Computed values

Compound & Symmetry & Case & Method & Remark & Result \\
\hline
orthorhombic LuSi (lutetium monosilicide) & Cmcm, orthorhombic & J ⟂ [1-10] within the (111) surface plane, single crystal, Fuchs-Sondheimer-type diffuse surfaces with p = 0 & r²SCAN + a Boltzmann size-effect model & not checked against measurements; its bulk resistivity comes from a calculation that missed its lab check & square-wire resistivity at 295 K (5 nm wide) 85.0 μΩ cm; square-wire resistivity at 295 K (10 nm wide) 57.1 μΩ cm; square-wire resistivity at 295 K (20 nm wide) 43.0 μΩ cm \\
amorphous Si3N4 with surface densities of 4.3 NH2 and 4.3 NH per nm² & - & reaction Mo(CO)6 → Mo(CO)5* + CO at a full inhibitor layer of butanal (bound by butanal → C4H8O*; 0.9 per nm²), A = 1.16 nm² per cell & optB88-vdW//r²SCAN+rVV10 & not checked against measurements; its edge-sharing tetrahedra may be unusually reactive; one patch of a glass that a learned potential made; the slab has a lower form & transition-state energy (relative to the separated reactants) 0.35 eV; activation barrier (from the adsorbed state) 1.10 eV; shift of the transition-state energy by the inhibitor (inhibited less uninhibited surface, each at its best site) -0.08 eV; reaction energy (from the separated reactants to the adsorbed products) -0.27 eV; reaction energy (from the separated reactants to the separated products) -0.07 eV \\